DFT results

[TM] W2Mo in Cmcm, No. 63: density of electronic states g(E) within roughly 0.2 eV on either side of the Fermi level = 0.483 states/eV per atom
[rVV10] ZrWSe4 in P2/m, No. 10: density of electronic states g(E) within roughly 0.2 eV on either side of the Fermi level = 0.589 states/eV per atom, Hill-averaged shear modulus G_H = 26.47 GPa, E_VRH = 65.41 GPa, VRH Poisson's ratio = 0.236
[DFT (PBEsol)] ZrWCSi in R3m: density of electronic states g(E) within roughly 0.2 eV on either side of the Fermi level = 0.405 states/eV per atom, average band velocity magnitude at E_F = 3.576 10⁵ m/s
[LDA (VWN)] Ti4CuAl in P4/mmm, No. 123, +1.5% biaxial (110) strain at constant perpendicular cell length: density of electronic states g(E) within roughly 0.2 eV on either side of the Fermi level = 0.946 states/eV per atom
[HSE06 hybrid DFT] W3Sn in Pm-3n: density of electronic states g(E) within roughly 0.2 eV on either side of the Fermi level = 0.434 states/eV per atom, Hill-averaged shear modulus G_H = 127.8 GPa, E_VRH = 331.0 GPa, C11 = 507.8 GPa, C12 = 149.1 GPa, C44 = 101.6 GPa
[HISS] Pt2Mo-type VNi2, +2.4% equibiaxial strain in (001): density of electronic states g(E) within roughly 0.2 eV on either side of the Fermi level = 0.568 states/eV per atom, average band velocity magnitude at E_F = 5.330 10⁵ m/s, energy difference ΔE with respect to the unstrained lattice = 16.30 meV per atom, mean in-plane stress (negative in compression) = 9.751 GPa
[DFT (PBEsol)] Sc3Pt2Ga in Immm, -1% biaxial strain in the (010) plane: density of electronic states g(E) within roughly 0.2 eV on either side of the Fermi level = 0.553 states/eV per atom, energy difference ΔE with respect to the unstrained lattice = 1.932 meV per atom, mean in-plane stress (negative in compression) = -1.504 GPa
[DFT (PBEsol)] Nb2Mo2AgCu3 in P4mm, No. 99: density of electronic states g(E) within roughly 0.2 eV on either side of the Fermi level = 0.782 states/eV per atom
[DFT (PBEsol)] Ta4Ir in I4/m, No. 87: density of electronic states g(E) within roughly 0.2 eV on either side of the Fermi level = 0.574 states/eV per atom, Hill-averaged shear modulus G_H = 89.30 GPa, E_VRH = 238.8 GPa, C11 = 360.6 GPa, C12 = 181.6 GPa, C13 = 191.6 GPa
[HSE06 hybrid DFT] InB2 in P6/mmm, No. 191: density of electronic states g(E) within roughly 0.2 eV on either side of the Fermi level = 0.221 states/eV per atom, average band velocity magnitude at E_F = 15.50 10⁵ m/s
[r2SCAN+D3(BJ)] B3N2As in Fmm2, No. 42, same cell size and shape as B3N2P: density of electronic states g(E) within roughly 0.2 eV on either side of the Fermi level = 0.102 states/eV per atom
[r2SCAN+rVV10] Cu2CoAl4 in P4/mmm, No. 123: density of electronic states g(E) within roughly 0.2 eV on either side of the Fermi level = 0.394 states/eV per atom
[DFT-LDA] Sc2InS in R-3m, No. 166, +3% uniaxial deformation along [1-100]: density of electronic states g(E) within roughly 0.2 eV on either side of the Fermi level = 0.491 states/eV per atom, average band velocity magnitude at E_F = 3.951 10⁵ m/s, energy difference ΔE with respect to the unstrained lattice = 5.654 meV per atom, tension-positive uniaxial stress = 3.003 GPa
[HSE06 hybrid DFT] IrAl2 in Fm-3m, No. 225, +2% uniaxial deformation along [111]: density of electronic states g(E) within roughly 0.2 eV on either side of the Fermi level = 0.355 states/eV per atom, average band velocity magnitude at E_F = 10.11 10⁵ m/s
[DFT-LDA] Zr5Si4 in R-3m, No. 166, +2.25% equibiaxial strain in (0001): density of electronic states g(E) within roughly 0.2 eV on either side of the Fermi level = 0.397 states/eV per atom
[DFT (PBEsol)] U2BiN2 in I4/mmm, +0.8% biaxial strain in the (001) plane: density of electronic states g(E) within roughly 0.2 eV on either side of the Fermi level = 1.693 states/eV per atom, spin polarisation near the Fermi level = 96.83 %, maximum local spin moment = 1.194 μB, energy difference ΔE with respect to the unstrained lattice = 1.801 meV per atom, mean in-plane stress (negative in compression) = 1.813 GPa
[r2SCAN meta-GGA] Ti2NbTe4 in C2/m, No. 12, +0.75% equibiaxial strain in (001): density of electronic states g(E) within roughly 0.2 eV on either side of the Fermi level = 0.663 states/eV per atom, spin polarisation near the Fermi level = 25.30 %, maximum local spin moment = 0.650 μB
[r2SCAN meta-GGA] Ag7In in Pmmm, No. 47: density of electronic states g(E) within roughly 0.2 eV on either side of the Fermi level = 0.250 states/eV per atom
[DFT (PBEsol)] Bi2VAlO6 in P4/mmm: density of electronic states g(E) within roughly 0.2 eV on either side of the Fermi level = 0.327 states/eV per atom, spin polarisation near the Fermi level = 62.09 %, maximum local spin moment = 1.419 μB
[BEEF-vdW] SnCd4Se4Te in R3m, No. 160, +0.8% equibiaxial strain in (0001): density of electronic states g(E) within roughly 0.2 eV on either side of the Fermi level = 0.138 states/eV per atom
[LAK] W in Pm-3n (remark: doubtful: the k-mesh, or the interpolation on it, may be too coarse): density of electronic states g(E) within roughly 0.2 eV on either side of the Fermi level = 0.292 states/eV per atom
[r2SCAN meta-GGA] Hf2ZrVN4 in Pmmm, at 12 GPa: density of electronic states g(E) within roughly 0.2 eV on either side of the Fermi level = 0.289 states/eV per atom, spin polarisation near the Fermi level = 4.98 %, maximum local spin moment = 1.872 μB
[r2SCAN meta-GGA] Hf7Mo in P4/mmm, No. 123, same cell size and shape as Ta7Mo: density of electronic states g(E) within roughly 0.2 eV on either side of the Fermi level = 1.232 states/eV per atom
[PBEsol+SOC] KIn2TiCl6 in R3, No. 146: density of electronic states g(E) within roughly 0.2 eV on either side of the Fermi level = 0.694 states/eV per atom, maximum local spin moment = 0.870 μB, largest single-atom μ_orb (magnitude) = 0.053 μB
[HSE06 hybrid DFT] Co4NiPt4Cu in Cm, at 6 GPa: density of electronic states g(E) within roughly 0.2 eV on either side of the Fermi level = 0.339 states/eV per atom, spin polarisation near the Fermi level = -22.02 %, maximum local spin moment = 2.288 μB
[optB86b-vdW+SOC] Cs2KTiF6 in Fm-3m (remark: doubtful: the cells may be in different spin or electronic states, so their differences needn't come from the stated change): density of electronic states g(E) within roughly 0.2 eV on either side of the Fermi level = 0.822 states/eV per atom
[DFT (PBEsol)] Nb2Ti3V4 in P-3m1, No. 164, +1% equibiaxial strain in (0001): density of electronic states g(E) within roughly 0.2 eV on either side of the Fermi level = 1.215 states/eV per atom, energy difference ΔE with respect to the unstrained lattice = 1.691 meV per atom, mean in-plane stress (negative in compression) = 1.758 GPa
[v2-sregTM] CV2 in P-3m1, No. 164, -1% equibiaxial strain in (11-20) (remark: doubtful: the average over energy may be far from the value at the Fermi level itself, and can even change the other way): density of electronic states g(E) within roughly 0.2 eV on either side of the Fermi level = 0.453 states/eV per atom
[LDA (VWN)] PdAu6Al in I4/mmm, No. 139: density of electronic states g(E) within roughly 0.2 eV on either side of the Fermi level = 0.303 states/eV per atom
[HSE06 hybrid DFT] La3BiSe2 in P-3m1, No. 164, +1.5% equibiaxial strain in (0001): density of electronic states g(E) within roughly 0.2 eV on either side of the Fermi level = 0.368 states/eV per atom
[r2SCAN meta-GGA] Ba2HfTaO6 in P4/mmm, -2% biaxial strain in the (110) plane: density of electronic states g(E) within roughly 0.2 eV on either side of the Fermi level = 0.231 states/eV per atom, mean in-plane stress (negative in compression) = -8.584 GPa
[mBEEF] TaNb6 in I4/mmm, No. 139: density of electronic states g(E) within roughly 0.2 eV on either side of the Fermi level = 1.480 states/eV per atom